Calculated properties

| crystal | space group | case | theory | result |
|---|---|---|---|---|
| WMoGeSi<sub>3</sub> | P4mm, tetragonal | +2.25% equibiaxial strain in (001) | PET-MAD-S 1.6 (machine-learned potential) | strain-induced change in total energy 17.98 meV atom⁻¹; mean in-plane stress (negative in compression) 9.175 GPa |
| In<sub>3</sub>Ga<sub>5</sub>P<sub>7</sub>Sb | Pm, monoclinic | - | PBEsol | enthalpy of formation -0.22 eV per atom |
| Cu<sub>2</sub>InSn | Pmmn, orthorhombic | input structure: Pmmn, No. 59 | PBEsol | lowest optical-branch frequency at the BZ center (negative for an imaginary mode) 43.45 1/cm |
| Sc<sub>2</sub>AsBi | P4/mmm, tetragonal | - | MS1 | electronic DOS in a window of about ±0.2 eV centered on the Fermi energy 0.120 states/eV per atom |